[hybrid DFT (HSE06)] Mg9AgIn2 (P4/mmm), neutral Ag-on-In antisite, 48-atom cell, from the pure elements (remark: doubtful: it includes the strain energy of another functional's geometry): E_f = 0.11 eV
[hybrid DFT (HSE06)] Au5 Ga1 Sc6 (C2/m), neutral Au vacancy (8-fold site), 36-atom supercell, referenced to the pure elements (remark: doubtful: it includes the strain energy of another functional's geometry): E_f = 1.80 eV
[hybrid DFT (HSE06)] Nb1 Rh2 Zn1 (I4/mmm), neutral Rh vacancy, 32-atom supercell, referenced to the pure elements (remark: doubtful: it includes the strain energy of another functional's geometry): E_f = 3.19 eV
[DFT (r2SCAN)] As2 O8 Sc1 Y1 (I-4m2), neutral As-on-Sc antisite, 48-atom supercell, referenced to the pure elements: E_f = 8.68 eV
[DFT (r2SCAN)] Hg1 S6 Zn5 (P3m1), neutral Hg-on-Zn antisite (site 4 of 5), 48-atom supercell, referenced to the pure elements (remark: doubtful: it includes the strain energy of another functional's geometry): E_f = 1.77 eV
[hybrid DFT (HSE06)] C6 Ta2 V3 W1 (C2/m), neutral Ta vacancy, 24-atom supercell, referenced to the pure elements (remark: doubtful: it includes the strain energy of another functional's geometry): E_f = 4.34 eV
[vdW-DF-cx] Sc3InAl2N6 (P-3m1), neutral Al vacancy, 48-atom cell, from the pure elements (remark: doubtful: it includes the strain energy of another functional's geometry): E_f = 8.00 eV
[hybrid DFT (HSE06)] Al1 Ni1 Ti2 (P4/mmm), neutral H interstitial, 32-atom supercell, referenced to the pure elements (remark: doubtful: it includes the strain energy of another functional's geometry): E_f = -0.48 eV
[DFT (PBEsol)] Cd3SSe2 (P63mc), neutral Cd vacancy (next to 3 S and 1 Se), 48-atom cell, from the pure elements: E_f = 3.64 eV
[DFT (r2SCAN)] Au4 Ba3 La1 (P4/mmm), neutral La-on-Ba antisite (8-fold site), 32-atom supercell, referenced to the pure elements: E_f = -0.04 eV
[DFT (PBEsol)] B2 C8 Cu1 N8, neutral C vacancy (site 1 of 3) in a sheet, 19-atom supercell, referenced to the pure elements: E_f = 2.41 eV
[rVV10] Al5 Co4 Ti1 (P4/mmm), neutral Ti-on-Co antisite (site 2 of 2), 40-atom supercell, referenced to the pure elements (remark: doubtful: it includes the strain energy of another functional's geometry): E_f = 2.30 eV
[SOGGA11] Ba1 Cu2 O3 (Cmmm), neutral O vacancy (3-fold site), 36-atom supercell, referenced to the pure elements (remark: doubtful: it includes the strain energy of another functional's geometry): E_f = 1.06 eV
[vdW-DF] Al1 In1 N4 Y2 (Pm), neutral In vacancy, 32-atom supercell, referenced to the pure elements (remark: doubtful: it includes the strain energy of another functional's geometry): E_f = 4.53 eV
[DFT (PBEsol)] Ti5NbIr6 (Immm), neutral Ti vacancy (next to 8 Ir, 2 Nb and 2 Ti), 24-atom cell, from the pure elements: E_f = 3.48 eV
[r²SCAN+rVV10] Hf1 I6 Ti1 (P-31m), neutral I vacancy, 24-atom supercell, referenced to the pure elements (remark: doubtful: the cells may differ in a second way, such as a distortion that only some of them made, so their differences needn't come from the stated change): E_f = 2.59 eV
[DFT (r2SCAN)] B1 Te2 Ti4 (I4/m), neutral Te vacancy, 28-atom supercell, referenced to the pure elements: E_f = 3.40 eV
[hybrid DFT (HSE06)] Zr4GaAl (P4/mcc), neutral Ga vacancy, 24-atom cell, from the pure elements (remark: doubtful: it includes the strain energy of another functional's geometry): E_f = 2.70 eV
[N12] La1 Pt4 Zn6 (P-6m2), neutral Pt vacancy (10-fold site), 33-atom supercell, referenced to the pure elements (remark: doubtful: it includes the strain energy of another functional's geometry): E_f = 2.07 eV
[DFT (PBEsol)] Cd1 O2 Zn1 (P-4m2), neutral Cd-on-Zn antisite, 32-atom supercell, referenced to the pure elements: E_f = 1.03 eV
[DFT (r2SCAN)] K2Pd3Se4 (Fddd), neutral He interstitial, 36-atom cell, from the pure elements: E_f = 0.43 eV
[r²SCAN+D3(BJ)-ATM] Al4 Cu1 Rh3 (Pmmm), neutral Al vacancy (next to 4 Cu and 4 Rh), 32-atom supercell, referenced to the pure elements: E_f = 2.34 eV
[DFT (r2SCAN)] NbCoTe2 (P3m1), neutral Te vacancy (4-fold site), 36-atom cell, from the pure elements (remark: doubtful: it includes the strain energy of another functional's geometry): E_f = 2.38 eV
[AM05] Si7C4Ge3 (R3), neutral C vacancy (site 2 of 2), 42-atom cell, from the pure elements (remark: doubtful: it includes the strain energy of another functional's geometry): E_f = 1.32 eV
[BEEF-vdW] Cu6NbWTe8 (P-4m2), neutral Cu vacancy (site 2 of 3), 32-atom cell, from the pure elements (remark: doubtful: it includes the strain energy of another functional's geometry): E_f = -0.11 eV
[optB88-vdW] Pd5 S1 Sc1 (P4/mmm), neutral S vacancy, 28-atom supercell, referenced to the pure elements (remark: doubtful: it includes the strain energy of another functional's geometry): E_f = 1.15 eV
[r²SCAN+D3(BJ)-ATM] In5GaP6 (C2), neutral In-on-P antisite (site 1 of 3), 36-atom cell, from the pure elements: E_f = 3.10 eV
[PET-OMat-S (machine-learned potential)] BaFeNiP2 (C2), neutral Ba vacancy, 30-atom cell, from the pure elements: E_f = 2.45 eV
[DFT (PBEsol)] Cu8 La3 Zn1 (P3m1), neutral La vacancy (next to 12 Cu, 1 La and 3 Zn), 36-atom supercell, referenced to the pure elements (remark: doubtful: a reported test of magnetic order or of stability may not show what is said of it): E_f = 1.65 eV
[DFT (PBEsol)] Se3 V2, neutral Se vacancy (site 1 of 3) in a sheet, 30-atom supercell, V-rich conditions: E_f = 1.97 eV
[TM] PtPd3Al3Ge (R3), neutral O interstitial, 32-atom cell, from the pure elements (remark: doubtful: it includes the strain energy of another functional's geometry): E_f = -1.06 eV
[r²SCAN+rVV10] YNi4In (F-43m), neutral In vacancy, 24-atom cell, from the pure elements: E_f = 1.67 eV